We ran rev-vdW-DF2 on r²SCAN+rVV10 geometries on one NO molecule in amorphous As2Se3 (at one cell's lowest site, centred 2.8 Å from the nearest atom of the undisturbed glass, closest contact N to Se 2.75 Å) (remark: not checked against measurements; a learned potential made the glass; the search can miss sites where the gas takes an electron or reacts) and found that its energy of solution from the gas phase (negative if energetically favourable) is -0.43 eV.

When a Ga dopant on a Ti site in Ti2N (titanium nitride) [P4_2/mnm] (Δμ_i ≤ 0 and vacancy E_f ≥ 0 as the only bounds on the rich limits, no limits from other compounds) is calculated with DFT (r2SCAN) (remark: not checked against measurements), the Ga impurity formation energy in the Ti-rich limit, referenced to bulk Ga is 3.23 eV and the Ga impurity formation energy in the N-rich limit, referenced to bulk Ga is 1.02 eV.